Computed values

formula & space group & case & theory & ΔE_sub [eV] \\
\hline
Mg2ScNi9 & R-3m & Cd substituting for Mg, 1 in 6 & MACE-MPA-0 (machine-learned potential) & 0.6 \\